Simulation summary

Task: estimate the DFT-LDA result for Al substituting for Sn (site 2 of 2) in TiSn3O8 (space group Immm) (16.7% Al).
Answer: calculated max. energy gap near E_F 1.789 eV and calculated occupied-unoccupied gap 0.000 eV